DFT-r2SCAN run on tetragonal Ge₃C (space group P4̄m2, No. 115) finished: transverse speed of sound in a polycrystal = 3.708 km/s, elastic Debye temperature = 474.9 K